Mo [Im-3m], adsorbed atomic Cl on the (110) surface, unreconstructed, with the step along [1-11], on the vicinal (5 4 -1) surface with terraces 11.5 Å wide, one Cl per 8.1 Å of step | r²SCAN+rVV10 on rescaled PBEsol geometries (remark: not checked against measurements) | step binding energy (most stable step site vs. most stable terrace site, positive if the step is favored): 0.38 eV | change in step energy per unit length on moving Cl from the terrace to the step: -46 meV/Å | log10 of the step-to-terrace site occupancy ratio (most stable site of each, dilute Boltzmann estimate at 25 °C): 6.4 | log10 of the step-to-terrace site occupancy ratio (most stable site of each, dilute Boltzmann estimate at 200 °C): 4.0 | log10 of the step-to-terrace site occupancy ratio (most stable site of each, dilute Boltzmann estimate at 400 °C): 2.8
copper [Fm-3m, #225], atomic F adsorbate on the (111)-oriented surface, close-packed B step (triangular riser) of the non-reconstructed (332) vicinal face, 11.7 Å terrace width, F line density 1 per 7.6 Å of step | r²SCAN+rVV10 on rescaled PBEsol geometries (remark: not checked against measurements) | step binding energy (most stable step site vs. most stable terrace site, positive if the step is favored): 0.28 eV | change in step energy per unit length on moving F from the terrace to the step: -37 meV/Å | log10 of the step-to-terrace site occupancy ratio (most stable site of each, dilute Boltzmann estimate at 25 °C): 4.7 | log10 of the step-to-terrace site occupancy ratio (most stable site of each, dilute Boltzmann estimate at 200 °C): 3.0 | log10 of the step-to-terrace site occupancy ratio (most stable site of each, dilute Boltzmann estimate at 400 °C): 2.1
platinum [Fm-3m, #225], atomic S adsorbate on the (111)-oriented surface, close-packed B step (triangular riser) of the non-reconstructed (332) vicinal face, 12.8 Å terrace width, S line density 1 per 8.3 Å of step | RPBE on rescaled PBEsol geometries (remark: not checked against measurements) | step binding energy (most stable step site vs. most stable terrace site, positive if the step is favored): 0.18 eV | change in step energy per unit length on moving S from the terrace to the step: -21 meV/Å | log10 of the step-to-terrace site occupancy ratio (most stable site of each, dilute Boltzmann estimate at 25 °C): 3.1 | log10 of the step-to-terrace site occupancy ratio (most stable site of each, dilute Boltzmann estimate at 200 °C): 1.9 | log10 of the step-to-terrace site occupancy ratio (most stable site of each, dilute Boltzmann estimate at 400 °C): 1.4